Calculated properties

We ran r2SCAN on Os migration by the interstitial mechanism in NbSi2 (P6222) and found that its q_Bader(Os) at the transition state is -2.02 e, its Os magnetic moment at the saddle point is 0 μB, its transition-state relaxation volume is 21.6 Å3, its shortest Os–Si separation in the transition-state geometry is 2.21 angstrom and its shortest Os–Nb separation in the transition-state geometry is 2.51 angstrom.
We ran r2SCAN on an In atom (bonded to 6 O; 2.66 Å from the defect) at interstitial H (charge -1; as a hydroxyl; nearest metals In at 2.6 Å, In at 2.7 Å, In at 2.7 Å, In at 3.0 Å and In at 3.1 Å) in a-InGaZnO (In:Ga:Zn = 4:1:1) (remark: such values missed their lab check, which had only other elements; a learned potential made the glass; it may ionize in a larger cell; metals trap two of the electrons, and in HSE06 such forms are almost never as stable as charge +1) and found that its quadrupole coupling constant C_Q of ¹¹⁵In is -135 MHz and its ηQ is 0.81.